Calculated properties

initially bare Cu(111), then modified (added H: 1.5 per nm²), recoil ejection of Cu from the surface, kick along the outward normal to the Cu atom, which has 9 Cu-Cu and 1 Cu-H bonds to the surface and lies 0.96 Å below the highest atom, 0.66 nm² cell at 0 K, one trajectory after a recoil of 4.851 eV, the departing fragment being the kicked atoms with any ligands that hung on them, less any that have broken away / r²SCAN molecular dynamics / elevation gain of the departing fragment at 145.99 fs 3.51 Å / elevation gain of the departing fragment at 192.19 fs 4.00 Å
clean Si(100)-p(2×2) buckled-dimer surface after addition of 13.5 Cl atoms per nm², recoil ejection of SiCl3 from the surface, kick along the outward normal to the group SiCl3 as a whole, which has 1 Si-Si bond to the surface and whose Si lies 1.88 Å below the highest atom, 1.18 nm² cell at 0 K, one trajectory after a recoil of 3.445 eV, the departing fragment being the kicked atoms with any ligands that hung on them, less any that have broken away / r²SCAN molecular dynamics (remark: may be off, as the trajectory didn't conserve energy well) / elevation gain of the departing fragment at 532.43 fs 3.50 Å / elevation gain of the departing fragment at 774.89 fs 4.01 Å / elevation gain of the departing fragment at 890.15 fs 4.51 Å
fluorinated monoclinic HfO2(-111) surface with 18.3 F atoms per nm², recoil ejection of HfF from the surface, kick along the outward normal to the group HfF as a whole, which has 3 Hf-O and 4 Hf-F bonds to the surface and whose Hf lies 1.78 Å below the highest atom, 1.31 nm² cell at 0 K, one trajectory after a recoil of 13.84 eV, the departing fragment being the kicked atoms with any ligands that hung on them, less any that have broken away / r²SCAN molecular dynamics / elevation gain of the departing fragment at 15.17 fs 0.55 Å / elevation gain of the departing fragment at 31.23 fs 1.08 Å / elevation gain of the departing fragment at 47.73 fs 1.58 Å / elevation gain of the departing fragment at 64.85 fs 2.03 Å / elevation gain of the departing fragment at 85.85 fs 2.50 Å / elevation gain of the departing fragment at 112.85 fs 3.04 Å